Calculated properties

Q: What does RPBE//rev-vdW-DF2 give for SiH2Cl2* → SiH2Cl* + Cl* on the Si-terminated C54-TiSi2(111) surface (remark: not checked against measurements)?
A: The reaction energy with each species adsorbed separately is -0.28 eV.

Task: estimate the rev-vdW-DF2 result for the reaction Si2H6* → 2 SiH3* on Si-terminated NbSi2(10-12) (remark: not checked against measurements).
Answer: reaction energy with each species adsorbed separately -0.96 eV

Q: What does optB88-vdW//rev-vdW-DF2 give for SiH2Br2(ads) → SiH2Br(ads) + Br(ads) on the Mo(110) surface (remark: not checked against measurements)?
A: The reaction energy with each species adsorbed separately is -1.12 eV.

Task: estimate the optB88-vdW//rev-vdW-DF2 result for dissociation of adsorbed cyclo[C(C(C)(CH3))CHCC(CH2)CHCH] into cyclo[C(C(C)(CH3))CCC(CH2)CHCH]* and H* on Ru(0001) (remark: not checked against measurements).
Answer: reaction energy with each species adsorbed separately 0.18 eV

Q: What does RPBE//rev-vdW-DF2 give for the reaction HN(CH3)2* → N(CH3)2* + H* on Si-terminated tetragonal MoSi2(112) precovered with 2.4 N(CH3)2 per nm² (1.24 nm² cell) (remark: not checked against measurements)?
A: The reaction energy with each species adsorbed separately is -0.24 eV.

Q: What does PBE0-D3(BJ) on r2SCAN+rVV10 geometries give for the reaction B-N + NH3 → B-NH2 + H-N of one molecule with one B-N bond in threefold-coordinated (sp²) amorphous BN (at one 1.46 Å bond picked as typical, with the attacked B bonded to 3 N, and the leaving N to 3 B at angles of 106° and 128° to the bond) (remark: the same calculation in r2SCAN+rVV10 missed its lab check on reaction energies; the glass is a bond-switching model; other bonds change too)?
A: The reaction energy ΔE referenced to the isolated molecule and the bare glass, negative if favorable is 0.05 eV.

Task: estimate the RPBE//r2SCAN+rVV10 result for the reaction RuCp2 → C10H9Ru* + H* (dissociative adsorption) on Pt(111), with a quarter layer of O in fcc hollows (2×2) (1.07 nm² cell) (remark: not checked against measurements; its electronic state is in doubt).
Answer: reaction energy from separated reactants to product 0.90 eV and reaction energy relative to the separated reactants, product at the best site found 0.52 eV

Task: estimate the optB88-vdW//rev-vdW-DF2 result for CH3CHCH2* → CH3CHCH* + H* on the Al-terminated Al3Ti(110) surface (remark: not checked against measurements).
Answer: reaction energy with each species adsorbed separately 0.11 eV